Computed values

crystal	space group	method	non-dissociative H2O adsorption energy with the RPBE functional [eV]
(110) CGa2Mo3 surface	P4132	RPBE	-0.59
(111) Al2ZnZr surface	P4/mmm	RPBE	-0.43
(0001) Ni13Pt11 surface	P-3m1	RPBE	-0.16
(201) Ga6La surface	C2/m	RPBE	-0.48
(0001) Mg4N6Ti3 surface	R-3m	RPBE	-0.25